First-principles data

The reaction N-SiH2(NHtBu)* + NH3 → N-SiH2(NH2)* + tBuNH2 (co-reactant's ligand exchange; following N-H* + SiH2(NHtBu)2 → N-SiH2(NHtBu)* + tBuNH2; the grafted Si is bonded to one NH of the surface) on β-Si3N4(0001) with 6.0 NH2 and 6.0 NH per nm² (1.50 nm² cell) was studied in transition-state theory on HSE06-D3(BJ)//r2SCAN+rVV10 (remark: r2SCAN+rVV10 missed its lab check on barriers), where its log10 k (s⁻¹) for barrier crossing from the adsorbed state, 300 °C equals -0.7 and its log10 k (s⁻¹) for barrier crossing from the adsorbed state, 400 °C equals 1.0.
Within transition-state theory on r2SCAN+rVV10, the reaction GeCl4(g) → GeCl3* + Cl* (dissociative adsorption; GeCl3 goes to the Si atom and Cl to the Ge atom) at neighbouring atoms of two dimers in one row (bare Si and bare Ge) on otherwise H-covered Si(001)-2×1 (2.36 nm² cell) (remark: this method missed its lab check on barriers; a lower path may exist) is found to have a log10 k (s⁻¹) for barrier crossing from the adsorbed state, 800 °C of 11.6 and a log10 k (s⁻¹) for barrier crossing from the adsorbed state, 1000 °C of 11.7.
The reaction O-H* + (O)2Hf(NEtMe)2* → (O)3Hf(NEtMe)* + HNEtMe (later ligand exchange; following O-H* + Hf(NEtMe)4 → O-Hf(NEtMe)3* + HNEtMe and then O-H* + O-Hf(NEtMe)3* → (O)2Hf(NEtMe)2* + HNEtMe; the grafted Hf is bonded to three O of the surface) on hydroxylated HfO2 (monoclinic) (001), 7.6 bridging OH/nm^2 (1.06 nm² surface cell) was studied in transition-state theory on r2SCAN+rVV10 (remark: this method missed its lab check on barriers; may be largely strain), where its log₁₀ of the first-order rate constant for barrier crossing at 100 °C, in s⁻¹ equals 3.2, its log₁₀ of the first-order rate constant for barrier crossing at 200 °C, in s⁻¹ equals 5.3, its log₁₀ of the first-order rate constant for barrier crossing at 300 °C, in s⁻¹ equals 6.7 and its log₁₀ of the first-order rate constant for barrier crossing at 400 °C, in s⁻¹ equals 7.7.
The etch step (*Ge)2(*GeBr)GeBr → the surface without it + GeBr2(g) (GeBr2 leaving, with its neighbour's Br) on dimer-reconstructed Ge(100)-(2×1) surface with each dimer atom capped by one Br (1.28 nm² surface cell) was studied in transition-state theory on rev-vdW-DF2//r2SCAN+rVV10 (remark: r2SCAN+rVV10 missed its lab check on barriers; for the first to leave a perfect terrace; the products lie above the transition state), where its log10 of the barrier-crossing rate constant in s⁻¹ at 25 °C equals -19.3, its log10 of the barrier-crossing rate constant in s⁻¹ at 250 °C equals -4.6 and its log10 of the barrier-crossing rate constant in s⁻¹ at 600 °C equals 3.3.
The reaction GaCl3(g) + H* → GaCl2* + HCl(g) (exchange with a surface group; the two bonds swap partners) at a surface Si atom on hydrogen-terminated Si(111) surface (1.15 nm² surface cell) was studied in transition-state theory on HSE06-D3(BJ)//r2SCAN+rVV10 (remark: not checked against measurements), where its log10 k (s⁻¹) for barrier crossing from the adsorbed state, 800 °C equals 6.9 and its log10 k (s⁻¹) for barrier crossing from the adsorbed state, 1000 °C equals 7.9.
The reaction O-Hf(NEtMe)3* + H2O + H2O → O-Hf(NEtMe)2(OH)* + HNEtMe + H2O (co-reactant's ligand exchange; following O-H* + Hf(NEtMe)4 → O-Hf(NEtMe)3* + HNEtMe; the grafted Hf is bonded to one O and one OH of the surface) on alpha-cristobalite SiO2 (101) surface, single silanol coverage 4.9 /nm² (1.63 nm² surface cell) was studied in transition-state theory on r2SCAN+rVV10 (remark: this method missed its lab check on barriers; the products lie above the transition state), where its log10 k (s⁻¹) for barrier crossing from the adsorbed state, 100 °C equals 8.5, its log10 k (s⁻¹) for barrier crossing from the adsorbed state, 200 °C equals 9.0, its log10 k (s⁻¹) for barrier crossing from the adsorbed state, 300 °C equals 9.4 and its log10 k (s⁻¹) for barrier crossing from the adsorbed state, 400 °C equals 9.6.
The reaction O-H* + GaEt3 → O-GaEt2* + C2H6 (first ligand exchange) on bixbyite-structure In2O3(111) surface hydroxylated with 3.4 bridge-bonded OH per nm² (1.78 nm² surface cell) was studied in transition-state theory on rev-vdW-DF2//r2SCAN+rVV10 (remark: r2SCAN+rVV10 missed its lab check on barriers), where its log10 k (s⁻¹) for barrier crossing from the adsorbed state, 100 °C equals 2.8, its log10 k (s⁻¹) for barrier crossing from the adsorbed state, 200 °C equals 4.8, its log10 k (s⁻¹) for barrier crossing from the adsorbed state, 300 °C equals 6.2 and its log10 k (s⁻¹) for barrier crossing from the adsorbed state, 400 °C equals 7.1.